Calculated properties

Compound, Theory, Result
a Σ3(111) grain boundary in Co, PET-MAD (a learned potential), grain-boundary energy γGB 0.126 J m⁻²; GB expansion eGB -0.0353 Å
Ru (10-15) grain boundary (structure 2), "LDA (Quantum ESPRESSO, on a learned potential's structure)", grain-boundary energy γGB 2.13 J m⁻²
Cu Σ9(114) GB (form II), r2SCAN, grain-boundary energy γGB 0.773 J m⁻²; GB expansion eGB 0.273 Å; area-specific resistance (ASR) 0.1016 fΩ m²
a Σ19(116) grain boundary in Ir, "PET-MAD (a learned potential, grain ang: 20, relaxed ang: 14)", grain-boundary energy γGB 1.49 J m⁻²; GB expansion eGB 0.256 Å